DFT results

| Formula | Symmetry | Case | Method | Result | measured |
|---|---|---|---|---|---|
| BaPt4Cd | #216 | +2% biaxial strain in the (001) plane | HSE06 | electronic density of states near the Fermi level (within about 0.2 eV) 0.480 states/eV per atom; strain energy 7.646 meV/atom; average of the two in-plane principal stresses (tension taken as positive) 3.115 GPa | - |
| LaCo2BSi | #107 | - | PBEsol | cell volume per atom 14 Å³/atom | - |
| magnesium silicon nitride | #166 | on the lattice of MgCN2 | HSE06 | calculated energy band gap 0.8 eV | unstrained MgSiN2 (Pna21): band gap 5.6 eV (X-ray emission and absorption) |
| ScGa2AlN4 | #82 | - | PBEsol | calculated smallest direct gap 3.146 eV | - |
| Bi4Se3O4 | #38 | -3.6% biaxial strain in the (010) plane, other dimensions held | PBEsol | strain energy 30.43 meV/atom; average of the two in-plane principal stresses (tension taken as positive) -7.631 GPa | - |
| Hf3ZrC4 | #47 | - | PBEsol | electronic density of states near the Fermi level (within about 0.2 eV) 0.137 states/eV per atom; Voigt–Reuss–Hill shear modulus 186.1 GPa; isotropic Young's modulus in the Voigt–Reuss–Hill (VRH) scheme 447.5 GPa; VRH Poisson's ratio 0.202; polycrystalline longitudinal sound velocity 6.628 km/s; polycrystalline transverse sound velocity 4.050 km/s | - |
| Ba2Sn3O8 | C2/m | -1.5% biaxial strain in the (001) plane | rigid-ion Morse (force field) | cell volume per atom 16 Å³/atom | - |
| La2Rh2Au | #10 | - | PBEsol+DMFT | calculated energy band gap 0.0 eV | - |